According to r2SCAN, BiNbTe4 (space group P21/m) has a formation enthalpy of -0.21 eV atom⁻¹.
According to PBE, CuZnO2 (space group P-4m2) has a formation enthalpy of -0.93 eV atom⁻¹.
At the PBE level, Cr2Al5Sn (space group C2/m) shows a formation enthalpy of 0.03 eV atom⁻¹.
According to PET-OMAD-S (machine-learned potential), Ge1 N8 Si3 Sn2 (space group Pm) has an elastic Debye temperature θD of 536.5 K.
At the PBEsol level, B3 P1 Sb2 (space group P3m1) ((0001) in-plane biaxial strain of -1%) shows a V/N of 15.5 Å³ per atom.
According to PBE, lanthanum lutetium aluminum oxide (LaLuAl2O6) (space group I-42m) (at a pressure of 1.5 GPa) has a V/N of 10.6 Å³ per atom.
According to PBEsol, tantalum niobium phosphide (TaNbP2) (space group Pc) has a V/N of 15.5 Å³ per atom.
At the PBE level, N8 Si3 Zr3 (space group R3) shows a computed direct gap Eg,dir of 2.451 eV.